Computed values

Compound & Symmetry & Case & Functional & Remark & Result \\
\hline
TeSO4 & Ima2 & (100) face, d_slab = 9.9 Å & HSE06 & - & surface energy σ 0.41 J/m^2 \\
MgZn2S2Se & P3m1 & substitutional chlorine impurity at the sulfur site (Cl_S) (site 4 of 4), 1/16 substitution & r²SCAN & doubtful & total spin moment m_s of the cell 0.228 μ_B; maximum site-projected spin moment 0.010 μ_B \\
NbSi2C3 & Cm & - & PBEsol & - & DOS within ~0.4 eV of E_F 0.393 states/eV per atom \\
Nb2AlC MAX phase & P63/mmc & Sn substituting for Al, 1 in 8 & BEEF-vdW & - & DOS within ~0.4 eV of E_F 0.378 states/eV per atom \\